Task: estimate the MS-B86bl result for Ga substituting for In in InNi₄Pd [F4̄3m, cubic] (1 in 4) (remark: doubtful: it includes the strain energy of another functional's geometry).
Answer: ΔE_sub 0.06 eV

Q: What does MS1 give for ZrRb₂Br₅Cl [I4mm, tetragonal] (remark: doubtful)?
A: The direction-averaged hole mass mh (harmonic mean) is 1.356 m0.

Task: estimate the r2SCAN result for Ge₂SnSiO₈ [P1̄, triclinic].
Answer: ρ 6.062 g/cm3, average nearest-neighbour interatomic distance 1.841 Å, lattice parameter a 4.461 Å, lattice parameter b 5.292 Å, c lattice constant 5.294 Å and average distance d_avg from Si to the 6 nearest atoms 1.815 Å

Task: estimate the PBEsol result for the Ga₂ZnAg₄Ca (101̄0) surface [R3̄m, rhombohedral] (3.9 Å film).
Answer: surface energy σ 0.95 J/m^2

Task: estimate the HSE06 result for a neutral Mg interstitial in Mg3Y3PtCuZn [P3] (27-atom cell).
Answer: electronic DOS in a window of about ±0.4 eV centered on the Fermi energy 0.546 states/eV per atom

Q: What does HSE06 give for the (100) surface of HfCo4As2 [P42/mnm] (7.0 Å film)?
A: The electronic DOS in a window of about ±0.2 eV centered on the Fermi energy is 0.143 states/eV per atom, the spin polarization near the Fermi level is 85.33 % and the maximum local spin moment is 2.046 Bohr magnetons.

Q: What does PBEsol give for the In₄Rh₂Ir (101̄1) surface [R3̄m, rhombohedral] (11.5 Å film)?
A: The surface energy σ is 1.44 J/m^2.

Task: estimate the PBEsol result for the Cu₂YLaSi₂ (112̄0) surface [P3̄m1, trigonal] (6.2 Å film) (remark: doubtful: the cells may differ in a second way, such as a distortion that only some of them made, so their differences needn't come from the stated change).
Answer: electronic DOS in a window of about ±0.2 eV centered on the Fermi energy 0.855 states/eV per atom

Q: What does rVV10 give for Sn3GeS3Se5 [Pm]?
A: The calculated HOMO-LUMO gap is 0.126 eV.

Task: estimate the HSE06 result for PtNi₄Pd₄ [I4/mmm, tetragonal].
Answer: net spin moment 0.61 Bohr magnetons per atom

Q: What does HISS give for the CaBa (001) surface [P4/nmm, tetragonal] (9.0 Å film) (remark: doubtful: it includes the strain energy of another functional's geometry)?
A: The surface energy σ is 0.29 J/m^2.

Task: estimate the r2SCAN result for the Y₂CaSe₄ (110) surface [Imma, orthorhombic] (5.8 Å film).
Answer: E_vac − E_VBM 5.61 eV

Task: estimate the vdW-DF3-opt1 result for the (110) surface of Zr4Al [I4/m] (19.8 Å film).
Answer: calculated band gap 0.00 eV

Task: estimate the r2SCAN result for the (100) surface of MgAg2SiS4 [I-42m] (11.0 Å film).
Answer: E_vac − E_VBM 6.53 eV

Q: What does MACE-MPA-0 (machine-learned potential) give for Ti3VS8 [Immm]?
A: The maximum zone-centre phonon frequency ω_max of the modelled cell is 363.6 cm-1.

Q: What does rev-vdW-DF2 give for Pb₆Te₃Se₂S [Pmm2, orthorhombic]?
A: The heat of formation is -0.48 eV atom⁻¹.

Q: What does r2SCAN+SOC give for Ag2CuNTe4 [P-421m]?
A: The volume is 25.7 A^3/atom.

Task: estimate the HSE06 result for In substituting for Pt in fluorite-type Sn₂Pt [Fm3̄m, cubic] (1 in 8) (remark: doubtful).
Answer: ΔE_sub 2.98 eV

Task: estimate the rSCAN result for the (11-20) surface of wurtzite AlAs [P63mc] (6.0 Å film) (remark: doubtful: it includes the strain energy of another functional's geometry).
Answer: surface energy σ 0.82 J/m^2

Q: What does PBEsol give for Ga₃InP₃As [Pm, monoclinic]?
A: The bulk modulus B is 75 GPa.

Task: estimate the HSE06 result for H substituting for N in NaCl-type manganese mononitride (1 in 16) (remark: not the ground state).
Answer: ΔE_sub 0.49 eV

Q: What does PET-OMat-S (machine-learned potential) give for a neutral S vacancy (site 6 of 7) in Sn₂Nb₂S₇Se [P3m1, trigonal] (36-atom cell, from the pure elements) (remark: doubtful: it includes the strain energy of another functional's geometry)?
A: The defect formation energy is 2.08 eV.

Task: estimate the PET-OMat-S (machine-learned potential) result for Al substituting for Si (site 2 of 3) in Ca2Ir3PtSi4 [C222] (1 in 12).
Answer: ΔE_sub -0.05 eV

Task: estimate the PET-OMat-S+D3(BJ) (machine-learned potential) result for MgV4S8 [F-43m].
Answer: volume 17.3 A^3/atom